First-principles data

Formula  System  Functional  Remark  Minimum Zr(molecule)–O(surface) distance [Å]  Minimum N(molecule)–Zr(surface) distance [Å]  Minimum N(molecule)–H(surface) distance [Å]  Maximum relative elongation of the molecule's Zr–N bonds on adsorption [%]  Bader charge of the adsorbate [e]
hydroxylated monoclinic ZrO₂(1̄11) with 4.5 bridging OH nm⁻²  tetrakis(dimethylamido)zirconium adsorbed, 1.33 nm² cell  r²SCAN+rVV10  includes a rearrangement of the surface  2.18  2.41  1.94  14  0.07